Simulation summary

When Tl4In2Cr3HfTi2Se16 (P-1, no. 2) is calculated with r2SCAN meta-GGA (remark: the magnetic order is undecided), the largest atomic magnetic moment is 2.93 μ_B, the saturation magnetic polarisation Js is 0.04 T, the unsigned degree of spin polarisation at EF is 17 % and the lowest energy among non-FM spin configurations, referenced to FM is -5 meV per magnetic atom.